Calculated properties

With HSE06 hybrid DFT, we obtain for a neutral interstitial Li atom ($\mathrm{Li_{i}}$) in Hf$_{4}$S$_{16}$Ti$_{3}$Zr (No. 164) (24-atom supercell) a calculated widest gap near the Fermi level of 0.954 eV and a calculated gap between filled and empty levels of 0.000 eV.

With DFT (PBEsol), we obtain for a neutral Al-site vacancy ($\mathrm{V_{Al}}$) in ordered In$_{0.5}$Al$_{0.5}$N (No. 156) (relative to the pure elements, supercell of 36 atoms) a formation energy of 8.7 eV.